{"compound": "gas-phase dissociative ionization e⁻ + EtOH → CH2OH + CH3⁺ + 2 e⁻", "system": "parent molecule: ethanol", "method": "r2SCAN-D4//ωB97X-D3(BJ)", "thermodynamic threshold (T = 0 K) [eV]": 13.47}
{"compound": "gas-phase EI fragmentation SiCl2I + e⁻ → [SiCl2]⁺ + I + 2e⁻", "method": "B2GP-PLYP-D3(BJ)//ωB97X-D3(BJ)", "remark": "not checked against measurements", "thermodynamic threshold (T = 0 K) [eV]": 10.95}
{"compound": "gas-phase ion-pair formation e⁻ + Si(O)MeF → SiOF⁻ + CH3⁺ + e⁻", "method": "B2GP-PLYP-D3(BJ)//ωB97X-D3(BJ)", "remark": "not checked against measurements", "thermodynamic threshold (T = 0 K) [eV]": 10.62}
{"compound": "electron-impact ion-pair formation from gas-phase AlF2Cl giving AlFCl⁺ and F⁻", "method": "r2SCAN-D4//ωB97X-D3(BJ)", "remark": "not checked against measurements", "thermodynamic threshold (T = 0 K) [eV]": 11.53}
{"compound": "gas-phase dissociative electron attachment e⁻ + GaMe2(vinyl) → GaMe2 + C2H3⁻", "method": "r2SCAN-D4//ωB97X-D3(BJ)", "remark": "not checked against measurements", "thermodynamic threshold (T = 0 K) [eV]": 2.89}
{"compound": "gas-phase DEA reaction RuF(OH) + e⁻ → Ru(OH)⁻ + F", "method": "PBE0-D3(BJ)//ωB97X-D3(BJ)", "remark": "not checked against measurements; a ground state's spin is unsure", "thermodynamic threshold (T = 0 K) [eV]": 4.18}
{"compound": "gas-phase DEA reaction MnI2 + e⁻ → MnI⁻ + I", "method": "ωB97M-V//ωB97X-D3(BJ)", "remark": "not checked against measurements", "thermodynamic threshold (T = 0 K) [eV]": 1.54}
{"compound": "gas-phase dissociative ionization e⁻ + Zr(NMe2)(OH) → Zr(NMe2)⁺ (rearranged) + OH + 2 e⁻", "method": "PBE0-D3(BJ)//ωB97X-D3(BJ)", "remark": "not checked against measurements; a ground state's spin is unsure", "thermodynamic threshold (T = 0 K) [eV]": 10.94}
{"compound": "gas-phase DEA reaction MgF(OH) + e⁻ → Mg(OH)⁻ + F", "method": "CCSD(T)//ωB97X-D3(BJ)", "remark": "not checked against measurements", "thermodynamic threshold (T = 0 K) [eV]": 4.94}
{"compound": "gas-phase ion-pair formation e⁻ + Mo(MeCp)(CO)2(NO) → Mo(CO)2(NO)⁺ + MeCp⁻ + e⁻", "method": "r2SCAN-D4//ωB97X-D3(BJ)", "remark": "not checked against measurements", "thermodynamic threshold (T = 0 K) [eV]": 10.16}
{"compound": "gas-phase dissociative ionization e⁻ + Ru(cod)(CO)3 → Ru(CO)3⁺ + cod + 2 e⁻", "system": "cod: 1,5-cyclooctadiene", "method": "r2SCAN-D4//ωB97X-D3(BJ)", "remark": "not checked against measurements", "thermodynamic threshold (T = 0 K) [eV]": 10.21}
{"compound": "gas-phase EI fragmentation pathway TeO2F + e⁻ → TeO2 + F⁺ + 2e⁻", "method": "PBE0-D3(BJ)//ωB97X-D3(BJ)", "remark": "not checked against measurements", "thermodynamic threshold (T = 0 K) [eV]": 19.99}
{"compound": "GaCl(g) + e⁻ → Ga(g) + Cl⁻(g)", "method": "ωB97M-V//ωB97X-D3(BJ)", "remark": "not checked against measurements", "thermodynamic threshold (T = 0 K) [eV]": 1.17}
{"compound": "the gas-phase ion-pair formation e⁻ + HfCl4(CO) → HfCl3(CO)⁺ + Cl⁻ + e⁻", "method": "ωB97M-V//ωB97X-D3(BJ)", "remark": "not checked against measurements", "thermodynamic threshold (T = 0 K) [eV]": 8.26}
{"compound": "gas-phase ion-pair formation e⁻ + SeH(iPr) → SeH⁻ + iPr⁺ + e⁻", "method": "r2SCAN-D4//ωB97X-D3(BJ)", "remark": "not checked against measurements", "thermodynamic threshold (T = 0 K) [eV]": 7.66}
{"compound": "loss of Cl⁻ from TiCl(NH2)3 on gas-phase electron attachment to leave neutral Ti(NH2)3", "method": "B2GP-PLYP-D3(BJ)//ωB97X-D3(BJ)", "remark": "not checked against measurements", "thermodynamic threshold (T = 0 K) [eV]": 1.12}
{"compound": "the gas-phase dissociative electron attachment e⁻ + Si(NH2)(OMe)2 → Si(OMe)2 + NH2⁻", "method": "B2GP-PLYP-D3(BJ)//ωB97X-D3(BJ)", "remark": "not checked against measurements", "thermodynamic threshold (T = 0 K) [eV]": 1.80}
{"compound": "gas-phase dissociative electron attachment e⁻ + GaH2(NMe3) → GaH(NMe3) + H⁻", "method": "CCSD(T)//ωB97X-D3(BJ)", "remark": "not checked against measurements", "thermodynamic threshold (T = 0 K) [eV]": 1.30}
{"compound": "the gas-phase dissociative ionization e⁻ + Ta(NMe2)3 → Ta(NMe2)2⁺ + NMe2 + 2 e⁻", "method": "ωB97M-V//ωB97X-D3(BJ)", "remark": "not checked against measurements; a ground state's spin is unsure; spin-contaminated", "thermodynamic threshold (T = 0 K) [eV]": 9.45}
{"compound": "CdS(g) + e⁻ → Cd(g) + S⁻(g)", "method": "CCSD(T)//ωB97X-D3(BJ)", "remark": "not checked against measurements", "thermodynamic threshold (T = 0 K) [eV]": -1.04}
{"compound": "the gas-phase ion-pair formation e⁻ + TiOCl2 → TiOCl⁺ + Cl⁻ + e⁻", "method": "r2SCAN-D4//ωB97X-D3(BJ)", "remark": "not checked against measurements", "thermodynamic threshold (T = 0 K) [eV]": 9.03}
{"compound": "gas-phase dissociative electron attachment e⁻ + W(OMe)2 → W(OMe)⁻ + OCH3", "method": "B2GP-PLYP-D3(BJ)//ωB97X-D3(BJ)", "remark": "not checked against measurements; a ground state's spin is unsure", "thermodynamic threshold (T = 0 K) [eV]": 4.72}
{"compound": "gas-phase DEA reaction SiHFBr2 + e⁻ → SiHBr2⁻ + F", "method": "CCSD(T)//ωB97X-D3(BJ)", "remark": "not checked against measurements", "thermodynamic threshold (T = 0 K) [eV]": 3.97}
{"compound": "gas-phase DEA reaction IrF(CO)2 + e⁻ → Ir(CO)2⁻ + F", "method": "CCSD(T)//ωB97X-D3(BJ)", "remark": "not checked against measurements", "thermodynamic threshold (T = 0 K) [eV]": 2.58}